{"formula": "N dopant on the O site at the 180° (100) domain wall in orthorhombic Pca2_1 Hf0.5Zr0.5O2", "case": "with the tetragonal pattern reversed and the polar layers in register, cations ordered in planes that alternate along c, charge -1, defect at (0.25, 0.75, 0.25) of the non-polar parent's cell, 3-fold O site, one defect per 51 Å² of wall, wall moving with oxygen crossing the cation plane", "xc": "HSE06 on r²SCAN+rVV10 geometries", "remark": "not checked against measurements", "ΔE‡ for motion of the undefected domain wall, same area of wall [eV]": 0.106}
{"formula": "Hf replacing Al at the 180° (10-10) DW in wurtzite-phase AlN", "case": "IDB*-type zigzag wall, -2% biaxial c-plane strain, defect charge +1, wall area per defect 92 Å², migration under a flat-wall constraint", "xc": "LDA on r²SCAN+rVV10 geometries", "remark": "not checked against measurements", "ΔE‡ for motion of the undefected domain wall, same area of wall [eV]": 3.702}
{"formula": "vacancy of Ba paired with a vacancy of O at the 180° domain wall on (100) in tetragonal BaTiO3", "case": "a and b held at SrTiO3 values, defect charge 0, coordinates (0, 0, 0) and (-0.5, -0.5, 0) referred to the paraelectric parent cell, one complex in 65 Å² of wall, propagation under a planar-wall constraint", "xc": "r²SCAN+rVV10", "remark": "not checked against measurements", "ΔE‡ for motion of the undefected domain wall, same area of wall [eV]": 0.296}
{"formula": "vacant O site at the 180° domain wall lying in the (010) plane of the polar o-phase (Pca2₁) of Hf0.5Zr0.5O2", "case": "for a defect in the +1 charge state on the 3-fold oxygen site at (0.25, 0.75, 0.25) of the nonpolar parent cell, one per 53 Å² of wall, cation layers alternating along c, tetragonal distortion unreversed, polar layers in registry, wall advancing without O leaving its cation tetrahedron", "xc": "LDA on r²SCAN+rVV10 geometries", "remark": "not checked against measurements", "ΔE‡ for motion of the undefected domain wall, same area of wall [eV]": 0.079}